DFT results

Within harmonic transition-state theory on rev-vdW-DF2, the HCOOH* → COOH* + H* step on the (0001) facet of Ru precovered with 1.3 COD per nm² (1.59 nm² cell, cod: 1,5-cyclooctadiene) (remark: this method missed its lab check on clean surfaces' barriers; any barrier to entering the layer is left out) is found to have a log10 γ (reaction probability per gas-phase collision with the surface, no blocking by the layer, 300 °C) of -0.1.
Within harmonic transition-state theory on RPBE//rev-vdW-DF2, the reaction Rh(EtCp)(cod)* → Rh(cyclo[CH2CH2CHCHCH2CHCHCH])(EtCp)* + H* on Rh(211) precovered with 11.2 H per nm² (1.78 nm² cell, cod: 1,5-cyclooctadiene) (remark: the barrier may be too high, as the path starts above the reactants' lowest state; may be too fast, as any rise to the separated fragments isn't counted) is found to have a log10 γ (reaction probability per gas-phase collision with the surface, no blocking by the layer, 300 °C) of -26.8.
Within harmonic transition-state theory on RPBE//rev-vdW-DF2, H abstraction from N2H4* to give NH2NH* and H* on Mo(321) bearing 1.2 PhEt per nm² (1.67 nm² cell, PhEt: ethylbenzene) (remark: any barrier to entering the layer is left out) is found to have a log10 γ (reaction probability per gas-phase collision with the surface, no blocking by the layer, 300 °C) of -1.1.